Calculated properties

| Formula | Symmetry | Case | Theory | Remark | Result |
|---|---|---|---|---|---|
| Si–N bond-breaking reaction between H3PO4 and Si(NH2)3-NH2 (silicon nitride in the cluster approximation) under aqueous conditions | - | 4 further explicit waters, etchant at 1 mol/L, an alternative to the lowest path found, associative path | LC-ωPBE-D3(BJ)/SMD//B3LYP-D4 | this method missed its lab check; rough, as a constrained structure stands in for a saddle; ωB97M-V's Si-N barriers are far below those from measured etch rates | Gibbs energy barrier at 25 °C (largest rise from the reactants or any minimum reached first) 56.7 kJ/mol |
| bare Mo(110) | - | band of the C-H stretch of CH bonded to two C and two Mo (4 modes per cell) at the reacting site before the step C5H5* → C5H4* + H* (earlier: Cp is adsorbed alone), 1.1 nm² cell | r2SCAN+rVV10 | such values missed their lab check in r2SCAN+rVV10 | harmonic wavenumber of the band's lowest mode 3115 cm-1; harmonic wavenumber of the band's highest mode 3134 cm-1 |
| m-HfO2(001) between two Ti3AlC(001) contacts | - | C atom (bonded to 5 Ti at 2.00 to 2.17 Å; 2.1 Å from the defect's centre; 2.0 Å into the electrode from the electrode's outer plane) at a Ti vacancy (4.1 Å into the electrode from the electrode's outer plane) in a stack | LAK ΔSCF on r2SCAN geometries | atoms' shifts narrowly missed their lab check; one small model of the interface; the stack's own moments are left out | core-level C 1s binding energy (from the Fermi level, calibrated to one measured line) 281.57 eV; core-level C 1s binding-energy shift (relative to the mean line inside the electrode without the defect) -0.44 eV |
| In2O3 (amorphous) | - | In atom (bonded to 4 O and 1 H; to 5 O without the defect; 2.36 Å from the defect) at an O vacancy holding two H (charge 0; as two H on metals; the missing O was bonded to 4 In; nearest metals In at 2.1 Å, In at 2.2 Å, In at 2.4 Å, In at 2.9 Å and In at 3.9 Å) | LAK on r2SCAN geometries | such values missed their lab check, which had only other elements; a learned potential made the glass | quadrupole coupling C_Q of ¹¹⁵In -260 MHz |
| gaseous ScCl2(NiPr2) | - | name: dichloro(diisopropylamido)scandium | r2SCAN-D4//ωB97X-D3(BJ) | not checked against measurements | vertical ionization energy 7.95 eV; adiabatic ionization energy 7.53 eV; vertical electron affinity 0.28 eV; adiabatic electron affinity 0.98 eV; anion vertical detachment energy 1.32 eV |
| acetic acid adsorbed on 4H-SiC(000-1), with one H on each top C atom | - | coverage 1.02 per nm², intact | rev-vdW-DF2//r2SCAN+rVV10 | not checked against measurements | adsorption energy (negative if bound) -0.26 eV |
| freestanding rutile-type GeO2 (P42/mnm) nanosheet with (110) faces and a thickness of 4 cation layers | - | 2×1 cell, with 1 × (O added as a peroxide) on each face per 36 Å² cell | r2SCAN+rVV10 | not checked against measurements | change from the bulk in the spacing between cation layers 1 and 2 (counted from the surface, mean of both faces) 0.2 %; change from the bulk in the spacing between cation layers 2 and 3 (counted from the surface, mean of both faces) 0.2 % |
| amorphous SiO2 with 4.1 F per nm² | - | etch step (*O)3SiF + H(g) → (*O)2SiHF + *O• (H• breaking the Si-O back bond, from the Si side), at a site where one Si atom starts bonded to F at 1.56, O at 1.61, O at 1.62, O at 1.63 Å, 1.45 nm² cell | r2SCAN+rVV10 | not checked against measurements; one patch of a glass that a learned potential made; one site of one small amorphous model; the surface is metastable, as it has a lower form | adsorption energy before reaction (negative if bound) -0.11 eV; reaction energy (from the separated reactants to the product) 0.98 eV |
| N_O + H near the interface of amorphous Al2O3 on amorphous InGaZn4O7 | - | 0.3 Å into the amorphous Al2O3 from interface 1 | DFT (r2SCAN) | one site in one model; not checked against measurements | passivation reaction energy (negative if exothermic) exchanging atoms with H2 molecules (Fermi level at mid-gap of amorphous InGaZn4O7) -1.90 eV |
| P-4m2 InAlP2 doped with 1.4×10^21 cm^-3 S on P sites (6.25% substitution) | - | ordered alloy, periodic array of neutral dopants, at the undoped r2SCAN lattice, no spin-orbit coupling | DFT (r2SCAN) | not checked against measurements | band velocity relative to the undoped band's (corrected for the array's band folding, at the Fermi surface) 1; spectral weight kept by the unfolded band (at the Fermi surface) 91 %; share of the band on S (at the Fermi surface) 4.0 %; share of the band on the replaced atom before doping (at the Fermi surface) 2.1 % |
| gallium vacancy near the heterointerface of pseudomorphic Al0.25Ga0.75N grown on GaN(0001) | - | 4.2 Å into the Al0.25Ga0.75N from interface 1, the Ga face, (0001), of GaN against Al0.25Ga0.75N, at a site bonded to 4 N | hybrid DFT (HSE06) | one site in one model; a metastable level; a broken-symmetry spin state; this method missed its lab check | transition level above valence band of GaN (+1/0) 0.69 eV; transition level below conduction band of GaN (+1/0) 2.52 eV; transition level above valence band of Al0.25Ga0.75N (+1/0) 0.87 eV; transition level below conduction band of Al0.25Ga0.75N (+1/0) 2.84 eV |
| adsorbate-free β-Si3N4(0001) | - | C atom (in C6H14NSi; bonded to 2 H and C, and to Si of the surface; C-C 1.54 Å, C-surface Si 1.89 Å) of reacted SiH3(NiPr2) (split into C6H14NSi (on N and Si), H (on Si) and 2 × H (on N)), coverage 0.67 per nm² | r2SCAN on r2SCAN+rVV10 geometries | the surface is metastable, as it has a lower form; other products may be lower | Bader charge of C (ground state) -0.72 e; Bader charge of C (with the core hole, counting its charge) -1.40 e; adsorbate's gain of Bader electrons with the core hole (which overstates the charge transfer) 0.25 |
| interstitial O near the interface of amorphous Al2O3 on amorphous In3GaZn2O8 | - | 1.5 Å into the amorphous Al2O3 from interface 2, bonded to 2 O at charge +2, bonded to 2 Al + 1 Ga at charge -2 | TASK | one site in one model; one charge is only metastable; the glass itself may hold the carrier; not converged with the cell's size; its depth differs with its charge; the same calculation in HSE06 missed its lab check | transition level above valence band of amorphous In3GaZn2O8 (+2/+1) -0.68 eV |
| diamond cubic Si | Fd-3m | S on Si's site next to interstitial N, in its lowest form at each charge | hybrid DFT (HSE06) | a charge isn't stable at this strain | transition level above the valence band top at -2% biaxial strain in the (001) plane in the most favourable orientation (+1/0) 0.922 eV; transition level above the valence band top at +2% biaxial strain in the (001) plane in the most favourable orientation (+1/0) 0.864 eV; transition level above the valence band top at +1% strain under uniaxial stress along [110] in the most favourable orientation (+1/0) 1.080 eV |
| zinc-blende GaAs | - | nearest-neighbor Ga(As)–O(As) pair, charge +1, atom: Ga with 4 Ga at 2.38 to 2.65 Å, part of the defect | DFT (r2SCAN) | the ground state's spin is unsure | Bader charge of Ga (ground state) 0.00 e |
| reaction SiH3N(CH3)2* → SiH2N(CH3)2* + H* on Si-terminated IrSi(011) (axes b < a < c) precovered with 3.8 N(CH3)2 per nm² | - | 1.57 nm² cell | harmonic transition-state theory on optB88-vdW//rev-vdW-DF2 | the same calculation in rev-vdW-DF2 missed its lab check on clean surfaces' barriers; the layer rearranges into a higher form than its reference, and a lower one may exist; it may split as it lands; may be too fast, as any rise to the separated fragments isn't counted | log10 of the forward rate constant in s⁻¹ (200 °C) 10.0; log10 of the forward rate constant in s⁻¹ (300 °C) 10.4; log10 of the forward rate constant in s⁻¹ (400 °C) 10.8 |
| hydroxyl-covered (0001) face of alpha-Al2O3 bearing 15.3 bridged OH groups per square nanometre | - | C atom (in CH3AlClO3; bonded to 2 H, O and Al) of the adsorbed product of the step O-AlMeCl* + O3 → O-AlCl(CH2-OOOH)* (earlier: AlMe2Cl monomer binds at O-H and loses Me as CH4), coverage 0.73 per nm² | HSE06 ΔSCF on r2SCAN+rVV10 geometries | not checked against measurements; the product may have lower forms | core-level C 1s binding-energy shift (relative to C bonded to 3 H and Al in gaseous AlMe2Cl) -0.97 eV |
| cubic CdTe | - | V(Cd) center, in its lowest form at each charge | hybrid DFT (HSE06) | not checked against measurements | change in formation energy at a hydrostatic volume change of -1.5% (charge 0) -32 meV; change in formation energy at a hydrostatic volume change of +1.5% (charge 0) 11 meV; change in formation energy at -2% biaxial strain in the (001) plane in the most favourable orientation (charge 0) -148 meV; change in formation energy at +2% biaxial strain in the (001) plane in the most favourable orientation (charge 0) -51 meV; change in formation energy at -1% strain under uniaxial stress along [110] in the most favourable orientation (charge 0) -50 meV; change in formation energy at +1% strain under uniaxial stress along [110] in the most favourable orientation (charge 0) -11 meV |
| w-AlN | - | nearest-neighbor Ga(Al)–Ti(Al) pair, charge 0, spin 1/2, about C1 symmetry, nucleus: Ga with 4 N at 1.93 to 1.96 Å, part of the defect, 3.19 Å from the atom with the most spin | DD-PBE0 on HSE06 geometries | the isotropic part lacks core polarization | isotropic ⁶⁹Ga hyperfine coupling a 56.7 MHz; axial ⁶⁹Ga hyperfine coupling b (A∥ = a + 2b) 3.10 MHz |
| W | Im-3m | isolated 4.94 nm thick (110) slab, 22 atomic layers, 300 K, current along [1-1-1] | PBEsol + non-self-consistent spin-orbit coupling on rescaled r2SCAN geometries | not checked against measurements | ballistic conductance per width (Fermi level shifted by -0.2 eV) 53.1 G₀/nm; ballistic conductance per width (Fermi level shifted by -0.1 eV) 54.4 G₀/nm; ballistic conductance per width (Fermi level shifted by +0.1 eV) 60.5 G₀/nm; ballistic conductance per width (Fermi level shifted by +0.2 eV) 66.1 G₀/nm |
| reaction HfH(cyclo[CCHCHCHCH])(NH)Cl* → HfH(cyclo[CCHCHCHCH])Cl* + NH* on Hf/N-terminated HfN(100) | - | - | harmonic transition-state theory on r2SCAN+rVV10//rev-vdW-DF2 | the same calculation in rev-vdW-DF2 missed its lab check on barriers | log10 of the forward rate constant in s⁻¹ (200 °C) -5.3; log10 of the forward rate constant in s⁻¹ (300 °C) -2.1; log10 of the forward rate constant in s⁻¹ (400 °C) 0.2; log10 of the backward rate constant in s⁻¹ (300 °C, per site at unit coverages) 9.5 |
| amorphous multicomponent oxide with In, Ga and Zn cations in a mole ratio of 4:1:1 | - | O atom (bonded to 4 In; 3.75 Å from the defect) at interstitial H (charge -1; as a hydroxyl; nearest metals In at 2.5 Å, In at 2.7 Å, In at 2.8 Å, In at 3.2 Å and In at 3.3 Å) | LAK on r2SCAN geometries | such values missed their lab check; a learned potential made the glass; metals trap two of the electrons, and in HSE06 such forms are almost never as stable as charge +1; includes a lasting rearrangement of the glass | quadrupole coupling C_Q of ¹⁷O 1.24 MHz |
| Al7BN8 | Cm | Ta(i) center, an ordered alloy | DFT (r2SCAN) | the guest may have taken a host atom's site | Bader charge of the Ta atom (defect charge +3) 2.40 e; Bader charge of the Ta atom (defect charge +2) 2.08 e |
| Al/Ru-terminated RuAl(110) with one Al atom 2.1 Å below the surface replaced by Zn | - | - | BEEF-vdW on rescaled rev-vdW-DF2 geometries | the same calculation in rev-vdW-DF2 missed its lab check on pure metals | substitution energy (Zn taken from solid Zn, Al returned to solid Al) 1.66 eV; segregation energy (from the like site 4.2 Å deep, negative if this site is favored) 0.00 eV |
| amorphous In-Ga-Zn oxide (In:Ga:Zn = 1:1:4) | - | O atom (bonded to 1 Ga and 3 Zn; 3.22 Å from the defect) at interstitial H (charge -1; as a hydroxyl; nearest metals Zn at 2.3 Å, Zn at 2.5 Å, Zn at 2.5 Å, Zn at 2.6 Å and Ga at 2.9 Å) | LAK on r2SCAN geometries | such values missed their lab check; a learned potential made the glass; it may ionize in a larger cell; metals trap two of the electrons, and in HSE06 such forms are almost never as stable as charge +1; includes a lasting rearrangement of the glass | quadrupole coupling C_Q of ¹⁷O -1.69 MHz |
| HfSiO4 | I41/amd | Mn(Hf) center, net spin 5 μB at charge +2 and 4 μB at charge +1 | hybrid DFT (HSE06) | the spin is unsure; one vibration describes it poorly; from an extrapolated curve; such barriers missed their lab check, and real ones can be far lower | Marcus capture barrier (hole capture at charge +1) 0.24 eV |
| single O2 molecule + free-standing graphene with an N-substituted divacancy (4 rim atoms replaced by N) | - | - | RPBE-D3(0) on r2SCAN+rVV10 geometries | r2SCAN+rVV10 missed its lab check on the few such cases measured; the molecule can also react with the sheet | adsorption energy (in its physisorption well, negative if bound) -0.107 eV |
| Cl⁻ formation from gaseous LaCl3(CO) by electron-induced ion-pair dissociation, leaving LaCl2(CO)⁺ | - | - | CCSD(T)//ωB97X-D3(BJ) | not checked against measurements | thermochemical threshold energy at 0 K 7.62 eV |
| amorphous Ga-Zn oxide (Ga:Zn = 5:1) | - | Ga atom (bonded to 4 O; 3.51 Å from the defect) at an O vacancy (charge +2; the missing O was bonded to 2 Ga and 2 Zn; nearest metals Ga at 2.2 Å, Ga at 2.4 Å, Zn at 2.5 Å, Zn at 2.8 Å and Ga at 3.4 Å) | DFT (r2SCAN) | not checked against measurements; a learned potential made the glass; without the cell's charged background, about 0.2 eV higher per unit of positive charge; with the core hole its sign may differ | initial-state Ga 1s binding-energy shift (relative to its element's mean in the defect-free film) 0.27 eV; initial-state Ga 1s binding-energy shift (relative to the same atom without the defect) 0.19 eV |
| zinc-blende GaP | - | Y(Ga) center, in its lowest form at each charge | DD-r2SCAN | not checked against measurements | isotropic principal value of the elastic dipole (positive if it expands the crystal) (charge 0) 11.2 eV |
| wurtzite BeO | - | Ta(i) center | DD-RSH-CAM | a lower state may be missing; spin-orbit coupling matters here, and is left out; less sure for a partly filled d or f shell; an unsure finite-size correction; the host's gap may be too wide; the guest may have taken a host atom's site; this method missed its lab check | transition level above valence band (+5/+4) 3.70 eV; transition level below conduction band (+5/+4) 7.96 eV |
| protolytic elimination of CH4 from SiClF(CH3)2 + HF to form SiClF2CH3 in the gas phase | - | - | r2SCAN-D4//ωB97X-D3(BJ) | the same calculation in ωB97M-V missed its lab check on activation energies | activation enthalpy at 298 K (from separated reactants, singlet path) 120.5 kJ/mol |